With rev-vdW-DF2, we obtain for ZrF₃* on Al-terminated D0₂₃ (tI16) ZrAl₃(110) a shortest interfacial Zr–Al bond, adsorbate Zr to surface Al of 2.87 Å, a shortest interfacial F–Al bond, adsorbate F to surface Al of 1.84 Å and a longest intra-adsorbate Zr-F bond length of 2.15 Å.